Calculated properties

the gas-phase reaction ScCl → Sc + Cl by PBE0-D3(BJ) (remark: not checked against measurements; a ground state's spin is unsure) => BDE at 298 K 451.8 kJ mol⁻¹, reaction entropy at 298 K and 1 bar 105 J/(mol K)
gas-phase reaction SnHCl3 → SnCl3 + H by CCSD(T)//PBE0-D3(BJ) => BDE at 298 K 296.7 kJ mol⁻¹
gas-phase reaction Si(OMe)3(OCH2CF3) → Si(OMe)3 + OCH2CF3 by ωB97M(2)//PBE0-D3(BJ) (remark: not checked against measurements) => BDE at 298 K 531.0 kJ mol⁻¹
gas-phase reaction S(OEt)2 → S(OEt) + OEt by PBE0-D3(BJ) (remark: not checked against measurements) => BDE at 298 K 249.1 kJ mol⁻¹, reaction entropy at 298 K and 1 bar 198 J/(mol K)
gas-phase reaction ZnMe(hmds) → ZnMe + hmds, hmds: bis(trimethylsilyl)amido by ωB97M-V//PBE0-D3(BJ) (remark: not checked against measurements; unsure, as CCSD(T) disagrees) => BDE at 298 K 394.9 kJ mol⁻¹, ΔG (298 K, 1 bar) 341 kJ mol⁻¹, ΔG (500 K, 1 bar) 303 kJ mol⁻¹, ΔG (700 K, 1 bar) 265 kJ mol⁻¹
gas-phase reaction ZnCl(NEtMe) → ZnCl + NEtMe by ωB97M-V//PBE0-D3(BJ) in PySCF (remark: not checked against measurements) => BDE at 298 K 277.0 kJ mol⁻¹
gas-phase reaction SeCl → Se + Cl by r2SCAN-D4//PBE0-D3(BJ) => BDE at 298 K 276.3 kJ mol⁻¹
gas-phase reaction MoO2(Me-amd)2 → MoO(Me-amd)2 + O, Me-amd: N,N'-dimethylacetamidinato by ωB97M-V//PBE0-D3(BJ) (remark: not checked against measurements; unsure, as CCSD(T) disagrees) => BDE at 298 K 466.7 kJ mol⁻¹, ΔG (298 K, 1 bar) 428 kJ mol⁻¹, ΔG (500 K, 1 bar) 401 kJ mol⁻¹, ΔG (700 K, 1 bar) 374 kJ mol⁻¹
gas-phase reaction SiMe3(OtBu) → SiMe3 + OtBu by CCSD(T)//PBE0-D3(BJ) (remark: not checked against measurements) => BDE at 298 K 497.5 kJ mol⁻¹
the gas-phase reaction Ru(dmbd)(CO)3 → Ru(dmbd)(CO)2 + CO, dmbd: 2,3-dimethylbutadiene by PBE0-D3(BJ) (remark: this method missed its lab check) => BDE at 298 K 181.5 kJ mol⁻¹, reaction entropy at 298 K and 1 bar 167 J/(mol K)
the gas-phase reaction SiCl2(PH3) → SiCl2 + PH3 by PBE0-D3(BJ) (remark: not checked against measurements) => BDE at 298 K 48.2 kJ mol⁻¹, reaction entropy at 298 K and 1 bar 134 J/(mol K)
gas-phase reaction LaCp2(iBu) → LaCp2 + iBu by CCSD(T)//PBE0-D3(BJ) (remark: not checked against measurements; a large T1 diagnostic) => BDE at 298 K 271.8 kJ mol⁻¹
gas-phase reaction W(CO)5(PF3) → W(CO)5 + PF3 by ωB97M-V//PBE0-D3(BJ) (remark: this method missed its lab check) => BDE at 298 K 181.5 kJ mol⁻¹, ΔG (298 K, 1 bar) 136 kJ mol⁻¹, ΔG (500 K, 1 bar) 103 kJ mol⁻¹, ΔG (700 K, 1 bar) 70 kJ mol⁻¹
the gas-phase reaction TeF → Te + F by r2SCAN-D4//PBE0-D3(BJ) (remark: spin-orbit coupling is treated only roughly) => BDE at 298 K 347.2 kJ mol⁻¹
gas-phase reaction SiH3(CH2tBu) → SiH3 + CH2tBu by PBE0-D3(BJ) => BDE at 298 K 342.1 kJ mol⁻¹, reaction entropy at 298 K and 1 bar 181 J/(mol K)
gas-phase reaction RhCp(C2H4)(CO) → RhCp(CO) + C2H4 by r2SCAN-D4//PBE0-D3(BJ) (remark: not checked against measurements; the program warned about an electronic state; a ground state's spin is unsure) => BDE at 298 K 211.4 kJ mol⁻¹
the gas-phase reaction ZrCl(NMe2)3 → Zr(NMe2)3 + Cl by PBE0-D3(BJ) (remark: not checked against measurements) => BDE at 298 K 520.0 kJ mol⁻¹, reaction entropy at 298 K and 1 bar 135 J/(mol K)
gas-phase reaction CoCp(CO)(thf) → CoCp(CO) + THF, thf: tetrahydrofuran by ωB97M-V//PBE0-D3(BJ) (remark: this method missed its lab check; a ground state's spin is unsure) => BDE at 298 K 45.7 kJ mol⁻¹, ΔG (298 K, 1 bar) 0.0 kJ mol⁻¹, ΔG (500 K, 1 bar) -34 kJ mol⁻¹, ΔG (700 K, 1 bar) -67 kJ mol⁻¹
the gas-phase reaction BiMe2(tBu) → BiMe2 + tBu by CCSD(T)//PBE0-D3(BJ) (remark: not checked against measurements) => BDE at 298 K 192.7 kJ mol⁻¹
gas-phase reaction SnCl3(OH) → SnCl3 + OH by r2SCAN-D4//PBE0-D3(BJ) (remark: not checked against measurements) => BDE at 298 K 338.6 kJ mol⁻¹
the gas-phase reaction La(vinyl)Cl2 → LaCl2 + vinyl by r2SCAN-D4//PBE0-D3(BJ) (remark: not checked against measurements) => BDE at 298 K 317.0 kJ mol⁻¹
the gas-phase reaction AlMe2(NHEt) → AlMe2 + NHEt by ωB97M(2)//PBE0-D3(BJ) (remark: not checked against measurements) => BDE at 298 K 432.0 kJ mol⁻¹
gas-phase reaction SiF3(acac) → SiF3 + acac, acac: acetylacetonato by r2SCAN-D4//PBE0-D3(BJ) (remark: not checked against measurements) => BDE at 298 K 447.3 kJ mol⁻¹
gas-phase reaction BH2F → BH2 + F by CCSD(T)//PBE0-D3(BJ) (remark: not checked against measurements) => BDE at 298 K 704.0 kJ mol⁻¹
the gas-phase reaction TaF4(OH) → TaF3(OH) + F by PBE0-D3(BJ) => BDE at 298 K 567.6 kJ mol⁻¹, reaction entropy at 298 K and 1 bar 146 J/(mol K)
gas-phase reaction AlF(OH)2 → AlF(OH) + OH by PBE0-D3(BJ) (remark: not checked against measurements) => BDE at 298 K 511.0 kJ mol⁻¹, reaction entropy at 298 K and 1 bar 156 J/(mol K)
the gas-phase reaction MoEt4 → MoEt3 + Et by ωB97M-V//PBE0-D3(BJ) => BDE at 298 K 244.4 kJ mol⁻¹, ΔG (298 K, 1 bar) 185 kJ mol⁻¹, ΔG (500 K, 1 bar) 143 kJ mol⁻¹, ΔG (700 K, 1 bar) 102 kJ mol⁻¹
gas-phase reaction VI4 → VI3 + I by r2SCAN-D4//PBE0-D3(BJ) => BDE at 298 K 203.2 kJ mol⁻¹
gas-phase reaction Ti(OMe)4(CO) → Ti(OMe)4 + CO by ωB97M(2)//PBE0-D3(BJ) (remark: not checked against measurements; a ligand is only loosely held) => BDE at 298 K 5.7 kJ mol⁻¹
the gas-phase reaction BH2(tBu) → BH2 + tBu by ωB97M(2)//PBE0-D3(BJ) (remark: not checked against measurements) => BDE at 298 K 406.8 kJ mol⁻¹
gas-phase reaction AsCl2(OiPr) → AsCl2 + OiPr by CCSD(T)//PBE0-D3(BJ) (remark: not checked against measurements) => BDE at 298 K 322.8 kJ mol⁻¹
gas-phase reaction GaCl2(Me-amd) → GaCl2 + Me-amd, Me-amd: N,N'-dimethylacetamidinato by r2SCAN-D4//PBE0-D3(BJ) (remark: not checked against measurements) => BDE at 298 K 376.5 kJ mol⁻¹